Calculated properties

α-Al2O3 (R-3c), Pd on Al's site by r2SCAN => Bader charge on Pd for defect charge state q = +1 1.50 e, Bader charge on Pd for defect charge state q = 0 1.26 e, Bader charge on Pd for defect charge state q = -1 1.00 e, Bader charge on Pd for defect charge state q = -2 0.53 e, Bader charge on Pd for defect charge state q = -3 -0.06 e
free-standing (100) slab of monoclinic (P21/c) HfO$_2$ with 6 cation layers, at -3% biaxial strain, bare by one-shot HSE06 on r2SCAN+rVV10 orbitals and geometries (remark: not checked against measurements) => specific surface energy (mean of both faces, relative to the equally strained crystal) 1.91 J/m², relative energy (unstrained monoclinic P21/c bulk taken as zero) 597.6 meV per cation, energy of the corresponding bulk at the same strain with respect to unstrained monoclinic (P21/c) bulk 88.4 meV per cation
Co(OH)⁻ formation by electron attachment to gas-phase CoF(OH) with loss of a neutral fluorine atom by ωB97M-V//ωB97X-D3(BJ) (remark: not checked against measurements) => minimum energy thermochemically required for the reaction at 0 K 4.24 eV
TiB$_2$ (P6/mmm), migration of the tungsten interstitial by r2SCAN (remark: not checked against measurements; may not be converged with the cell's size) => solution energy at the highest saddle point, relative to bulk W 14.93 eV
gaseous MoBr3⁻, quintet, anion of: molybdenum tribromide by ωB97X-D3(BJ) => q$_{Hirshfeld}$(Mo) 0.25 e, lowest Hirshfeld (stockholder) charge at any one bromine centre -0.43 e, maximum Hirshfeld atomic charge q$_{max}$(Br) -0.39 e, Hirshfeld spin population on the Mo atom 3.57, lowest Hirshfeld spin population among the bromine atoms 0.14, maximum Hirshfeld N$_α$ − N$_β$ on one Br atom 0.15
hexagonal SiC (4H, P6₃mc) with 1.0×10²¹ As atoms/cm³ occupying 2.08% of the Si positions, periodic array of neutral dopants, site beside 4 C (quasi-cubic), at the undoped r2SCAN lattice, site symmetry 3m by r2SCAN (remark: not checked against measurements; another form is close in energy, and other methods may prefer it) => ⟨d$_{NN}$⟩ around As 1.929 Å, shortest As nearest-neighbor distance 1.929 Å, longest first-neighbour distance around the arsenic atom 1.931 Å, As off-centering distance 0.01 Å, mean undoped-host bond length at the substitution site 1.885 Å, average linear lattice strain if the cell were allowed to relax 0.097 %
TiSi (Pnma), native silicon interstitial (Si$_{i}$) by r2SCAN + transition-state theory with r2SCAN vibrations (remark: this method missed its lab check on diffusion in compounds) => log10 of the defect diffusion coefficient along the a axis in cm²/s at 300 °C -8.3
wurtzite GaN (P63mc), O on N's site, charge +1, no free-carrier scattering, 1e20 defects/cm³, averaged over directions by r2SCAN + T-matrix and Boltzmann transport (remark: this method missed its lab check on dopants that give free carriers; the defect's scattering is probably a little low) => phonon thermal conductivity k$_{ph}$ at room temperature for a Casimir length of 20 nm 19.3 W m-1 K-1, phonon thermal conductivity k$_{ph}$ at room temperature for a Casimir length of 100 nm 51.1 W m-1 K-1, phonon thermal conductivity k$_{ph}$ at room temperature for a Casimir length of 1000 nm 115 W m-1 K-1
CuBe (Pm$\bar{3}$m), glide by [001] on the (110) slip plane by r2SCAN => magnitude of the slip vector 2.673 Å
amorphous InGaZnO4, O atom (neighbours Ga at 1.87 Å (which has 4 O), Zn at 1.94 Å (5 O), Zn at 2.07 Å (4 O)), defect-free, quenched sample 5 by r2SCAN ΔSCF (remark: not checked against measurements; a learned potential made the glass) => O 1s chemical shift in binding energy, referenced to the average of all O sites in the defect-free film -0.72 eV
O-site vacancy in the amorphous phase of In$_2$O$_3$, 180-atom sample no. 5 by DD-PBE0 + transition-state theory with r2SCAN prefactors (remark: a learned potential made the glass; not checked against measurements) => activation energy for defect diffusion (charge +2, 100–400 °C) 1.14 eV, log10 of the frequency factor D$_0$ for diffusion in cm²/s, charge +2, 100–400 °C -1.7
the gas-phase reaction BH2I → BI + H2 by CCSD(T)//PBE0-D3(BJ) (remark: the same calculation in ωB97M-V missed its lab check on main-group barriers) => single-step activation enthalpy at 298 K 355.3 kJ mol⁻¹
bare TiN(100) surface, reaction RuCp2 → C10H9Ru* + H* (by C-H scission, with the H going to the surface's N; RuCp2 = bis(cyclopentadienyl)ruthenium) at a full inhibitor layer of ethanol (bound by EtOH → C2H5O* + ½ H2; 6.7 per nm²), less one molecule per cell,, 1.78 nm² cell, gas at 10 Pa by transition-state theory on optB88-vdW//r2SCAN+rVV10 (remark: not checked against measurements; a lower path may exist; with estimated vibrations) => log10 of the rate constant of the reverse reaction in s⁻¹ at 250 °C 11.7
AlN, migration of the nickel interstitial, path: the lowest for long-range travel within one plane, charge 0 by HSE06 (remark: not checked against measurements) => lowest principal component of the activation elastic dipole tensor, transition state minus the orientation average of the ground state (positive if the crystal expands) -2.0 eV, second-largest eigenvalue of the migration dipole tensor P$_{sad}$ − ⟨P$_{gs}$⟩, ground state averaged over its orientations, positive sign for dilation 2.2 eV, ΔP$_{max}$, largest principal elastic dipole of the transition state after subtracting the orientation-averaged ground-state dipole (positive for dilatation of the crystal) 4.0 eV
HexSH adsorbed on bare W(110), coverage 0.88 per nm², intact by rev-vdW-DF2 (remark: at best metastable, as a reacted form is lower in r2SCAN+rVV10) => shortest interfacial S-W bond, adsorbate S to substrate W 2.44 Å
tetragonal P42/nmc ZrO$_2$ with Al substituting 6.25% of the cation sites and charge-compensating vacancies on 1.56% of the O sites, clamped to the polar phase's (111) plane at -1% biaxial strain, in its own lowest orientation, one quasi-random Zr30Al2O63 cell by r2SCAN+rVV10 => density (ρ) 5.905 g/cc, effective polar-mode frequency 209 cm^-1
decomposition of surface-bound Mo(CH$_2$CHCHCH$_2$)$_3$ to surface-bound Mo(CH$_2$CHCHCH$_2$)$_2$(CH$_2$CHCHCH) and hydrogen adatom on Mo(110) by harmonic transition-state theory on r2SCAN+rVV10//rev-vdW-DF2 (remark: the same calculation in rev-vdW-DF2 missed its lab check on barriers; the barrier may be far too high, as the path may not begin at the reactant's lowest pose) => log10 of the forward rate constant in s⁻¹ at 200 °C -30.8, log10 of the forward rate constant in s⁻¹ at 300 °C -23.1, log10 of the forward rate constant in s⁻¹ at 400 °C -17.8, log10 k$_b$ (s⁻¹ per site, unit coverages) at 300 °C -35.1, log10 of the reactive sticking probability at 300 °C 0.0
surface reaction CH$_3$C(O)NCH(ads) + O(ads) → CH$_3$C(O)NC(ads) + OH(ads) on Ru(0001) by r2SCAN+rVV10//rev-vdW-DF2 (remark: not checked against measurements) => surface reaction energy ΔE, each adsorbate in its own cell 0.45 eV
monolayer GeS in the SnS structure, at -2% strain along the armchair axis with the other axis held, relaxed from a polar start by LDA (remark: not checked against measurements) => lattice period along the armchair axis 3.885 Å, zigzag lattice constant 3.715 Å, thickness t between the top and bottom planes of atoms 2.39 Å, off-centre shift of the cations in the armchair direction 0.269 Å, 2D in-plane polarization P$_{in}$ 323 pC/m, cation effective charge over the full polar displacement 5.4 e
Ru at the Σ3 symmetric tilt boundary with (111) boundary plane and [1$\bar{1}$0] tilt axis in fcc Rh, substituting for Rh 2.2 Å from the boundary plane, one solute atom per 0.75 nm² by r2SCAN (remark: this method missed its lab check) => solute binding energy relative to a substitutional site in bulk Rh, negative if bound -0.02 eV
amorphous In-Ga-Zn-O (In:Ga:Zn = 5:1:3), O atom (bonded to 3 In; 3.38 Å from the defect) at an O vacancy (charge 0; the missing O was bonded to 2 In, 1 Ga and 1 Zn; nearest metals In at 1.6 Å, In at 2.0 Å, Zn at 2.5 Å, Ga at 2.8 Å and Zn at 3.6 Å) by LAK on r2SCAN geometries (remark: such values missed their lab check; a learned potential made the glass) => ¹⁷O QCC (C_Q) 5.49 MHz
Pt(111) with 0.9 Cl per nm² on its terrace, etch step *PtCl + *Cl → PtCl2(g) (the Pt is an adatom, and takes Cl from the terrace), 1.07 nm² cell by rev-vdW-DF2//r2SCAN+rVV10 (remark: not checked against measurements; its electronic state is in doubt; the open-shell product is less sure; the saddle may be that of another motion) => overall barrier including desorption (largest rise from any state to a later one) 3.13 eV
atomic chlorine on the Ru/Si-terminated (110) face of CsCl-structured RuSi, 0.97 nm² cell by rev-vdW-DF2 => surface work function at 5.1 adsorbates/nm² 5.46 eV, layer-averaged Bader charge of the adsorbates at a surface density of 5.1 nm⁻² -0.54 e, surface work function at 6.2 adsorbates/nm² 5.64 eV, layer-averaged Bader charge of the adsorbates at a surface density of 6.2 nm⁻² -0.55 e, surface work function at 7.2 adsorbates/nm² 5.92 eV, layer-averaged Bader charge of the adsorbates at a surface density of 7.2 nm⁻² -0.56 e
amorphous In-Ga-Zn-O (In:Ga:Zn = 3:1:2), O atom (bonded to 3 In and 1 Zn; to 2 In and 1 Zn without the defect; 2.89 Å from the defect) at an O vacancy (charge +2; the missing O was bonded to 1 In and 3 Zn; nearest metals Zn at 2.2 Å, In at 2.3 Å, Zn at 2.5 Å, Zn at 2.5 Å and Zn at 3.4 Å) by HSE06 on r2SCAN geometries (remark: such values missed their lab check; a learned potential made the glass) => ¹⁷O QCC (C_Q) 3.88 MHz